| Crystal | Symmetry | System | Theory | Remark | Result |
|---|---|---|---|---|---|
| Sc2RuGe2 | C2/m | - | r2SCAN | - | states at the Fermi level 0.56 per eV per atom |
| TaRh2Pd | P4/mmm | - | r2SCAN | metallic, and in good metals electrons carry most of the heat | bulk over shear modulus 2.07; longitudinal sound speed 5.60 km/s; transverse sound speed 3.03 km/s; mean sound speed 3.38 km/s; Debye temperature 412 K; minimum lattice thermal conductivity 1.1 W/(m K) |
| La4Ga2Ge5 | P2/m | - | r2SCAN | - | wavelength (dip in reflectance) 520 nm; reflectance (dip in reflectance) 47 % |
| Y5Ga2As | I4/mcm | - | r2SCAN | - | volume 25.1 Å³/atom |
| YBiSe3 | R3m | - | r²SCAN shifted to the HSE06 gap+SOC | - | calculated onset above band gap 0.03 eV; onset of direct absorption at 10 per μm 1.69 eV; direct absorption at 589 nm 16 per μm; efficiency of an ideal solar cell 0.5 μm thick by direct absorption 24.2 % |
| Ca3Ni6IrB2 | R-3m | - | r2SCAN | - | volume 13.5 Å³/atom |
| Tl3CoCl6 | Cmc21 | - | r²SCAN+U+rVV10 | - | mean Bader charge (Tl) 0.84 e; mean Bader charge (Co) 1.23 e; mean Bader charge (Cl) -0.63 e |
| La6BiSb3Te2 | C2/m | - | r²SCAN+rVV10 | - | plasma frequency 3.31 eV; rms Fermi velocity 6.43 ×10⁵ m/s; resistivity times mean free path 29.5 ×10⁻¹⁶ Ω m²; lowest plasma frequency 3.23 eV; highest plasma frequency 3.35 eV; resistivity times mean free path along best axis 28.5 ×10⁻¹⁶ Ω m² |
| Rb2KNpCl6 | P21/c | - | HSE06 | - | calculated band gap 3.82 eV |
| RbZn2NpCl8 | R-3 | - | r²SCAN+rVV10 | - | site moments (Np) 3.70 μB |
| ordered Ti2Ga0.5Al2.5 | P4/m | - | r2SCAN | - | resistivity times mean free path along worst axis 16.4 ×10⁻¹⁶ Ω m² |
| Pd3Cu2Al | Cmmm | - | r2SCAN | - | mean Bader basin volume (Pd) 17.5 Å³; mean Bader basin volume (Cu) 11.1 Å³; mean Bader basin volume (Al) 5.8 Å³ |
| Ca3Fe2TiO8 | P21 | - | r²SCAN+U shifted to the HSE06 gap | - | refractive index at 589 nm (at 11° from a) 2.15; refractive index at 589 nm (along b) 2.15; refractive index at 589 nm (at 11° from c) 2.17 |
| V6IrPd | Pm-3 | 193Ir Mössbauer spectrum | r2SCAN | - | isomer shift against Ir metal (Ir) 2.42 mm/s; quadrupole splitting (Ir) 0.00 mm/s |
| NaGaSn2F8 | P-1 | - | r2SCAN | - | calculated band gap 3.58 eV |
| Tl3YSb2Te6 | C2/m | 121Sb Mössbauer spectroscopy | r²SCAN+rVV10 | - | isomer shift against InSb (Sb) -6.71 mm/s; quadrupole coupling (Sb) 1.07 mm/s; field gradient Vzz (Sb) -2.45 ×10²¹ V/m²; field gradient's asymmetry (Sb) 0.15 |